{"formula": "HfSeTe", "sg": "No. 156", "case": "sheet, 4-layer", "xc": "PBE+D3(BJ)", "cleavage energy [J/m^2]": 0.48}
{"formula": "InGaPAs", "sg": "No. 160", "xc": "PBE+D3(BJ)", "remark": "doubtful: it includes the strain energy of another functional's geometry", "formation enthalpy [eV/atom]": -0.21}